Within r2SCAN+rVV10, Rb2Mg3Te4 [Ibam] is found to have an atomic volume of 35.5 A^3/atom.
Sc2TlC [P63/mmc] was studied in r2SCAN meta-GGA, where its atomic volume equals 18.6 A^3/atom.